Simulation summary

According to r²SCAN, Ni substituting for W at the Σ9 (114)[1-10] symmetric tilt grain boundary in bcc W (0.21 nm² of boundary per Ni atom, tensile test along the boundary normal at T = 0 K, in-plane lattice constants held fixed, 34-site bicrystal, shortest in-plane dimension 4.5 Å, boundary separation 13 Å, zero strain at the length of the solute-free bicrystal) has a distance between the W-W neighbours that the load stretches most (at 0% strain) of 3.16 Å and a largest inscribed sphere radius at 0% strain, with atoms treated as points of 2.1 Å.